Hf-Ir compound HfIr (P4/mmm) by DFT (r2SCAN) => a-axis lattice constant 3.078 angstrom, unit-cell edge length c 3.628 angstrom, crystallographic density D_x 17.91 g/cm³, mean nearest-neighbor separation 2.833 angstrom, mean separation ⟨d⟩ between hafnium and its 12 closest neighbors 2.915 angstrom